Calculated properties

Crystal & Space group & Case & experiment & Functional & Remark & E_vac − E_CBM [eV] \\
\hline
zinc blende mercury(II) selenide(110) surface & - & 8.8-Å-thick slab & - & DFT (PBEsol) & - & 4.8 \\
LiF (lithium fluoride) & - & film with its surfaces parallel to the (001) planes, ≈10-Å-thick layer & - & HSE06@PBE & - & 0.7 \\
LiScS2(11-20) surface & R-3m, no. 166 & 7.4-Å-thick slab & - & optB88-vdW & - & 3.6 \\
Hf2SnS3Se3 & - & two-dimensional crystal & - & LAK & - & 5.2 \\
SnGeSi4(11-20) surface & P3m1, no. 156 & 8.1 Å thick hydrogen-passivated film & - & DFT-LDA & - & 3.7 \\
BaHCl (barium hydride chloride) & P4/nmm, no. 129 & (100) slab, 4.3-Å-thick slab & - & DFT (PBEsol) & - & 1.5 \\
HfSn3Se8 & - & two-dimensional crystal & - & r2SCAN meta-GGA & - & 5.7 \\
Ga2AlP2As & P3m1 & (11-20) surface, 5.9 Å film & - & HSE06@PBE & - & 4.7 \\
SnSb2Te4 & R-3m, no. 166 & two-dimensional crystal, thickness of 2 layers & - & rev-vdW-DF2 & - & 4.5 \\
wurtzite zinc(II) sulfide(11-20) surface & P63mc, no. 186 & 7.6-Å-thick slab & ZnS (cubic, F-43m): electron affinity 3.9 eV (298 K) & DFT-LDA & - & 3.8 \\
PbS (lead sulphide) & - & film with its surfaces parallel to the (001) planes, ~12 Å thick, outermost Pb replaced by Sn & - & HSE06@PBE & - & 3.4 \\
β-trisilicon tetranitride(0001) surface & - & 7.3-Å-thick slab & Si3N4 (amorphous): electron affinity 2.1 eV & r2SCAN+rVV10 & - & 3.8 \\
Al5P2As3(100) surface & I-4m2, no. 119 & 5.9-Å-thick slab & - & DFT (PBEsol) & - & 5.2 \\
SnPS3 & R-3, no. 148 & two-dimensional crystal, thickness of 2 layers & - & DFT-LDA & - & 4.2 \\
alpha-tin(II) oxide & P4/nmm, no. 129 & two-dimensional crystal, thickness of 3 layers & SnO (P4/nmm): electron affinity 3.8 eV (printed film about 4 nm thick, UPS) & DFT-LDA & - & 4.1 \\
Ge5SiP6 & - & two-dimensional crystal & - & DFT (PBE) & - & 3.6 \\
CdHgSeTe(11-20) surface & R3m, no. 160 & 6.7-Å-thick slab & - & DFT (PBEsol) & - & 4.4 \\
alpha-cristobalite silicon(IV) oxide(001) surface & - & 5.2-Å-thick slab & SiO2 (amorphous): electron affinity 0.9 eV (298 K) & DFT-LDA & - & 4.5 \\
WSSe & R3m, no. 160 & two-dimensional crystal, thickness of 2 layers & - & PBE+D3(BJ) & doubtful & 3.3 \\
ScGaN2(100) surface & Pmn21, no. 31 & 6.7-Å-thick slab & - & DFT (PBEsol) & - & 2.2 \\
brookite titanium(IV) oxide(010) surface & - & 9.3-Å-thick slab & TiO2 (rutile, P42/mnm): electron affinity 4 eV (single crystal, vacuum-reduced n-type, derived using Au work function 4.9 eV, Au Schottky barrier height) & DFT (PBE) & - & 5.2 \\
NaLaTi2O6 (sodium lanthanum titanate) & I-42m, no. 121 & (100) slab, 10.9-Å-thick slab & - & PBEsol+U & - & 3.3 \\
hexagonal trisodium antimonide(0001) surface & - & 14.2-Å-thick slab & Na3Sb (P63/mmc): electron affinity 2.1 eV & revTPSS & - & 2.0 \\
LiBeAs & P4/nmm & (100) surface, 5.6 Å film & - & r2SCAN+D3(BJ) & - & 3.6 \\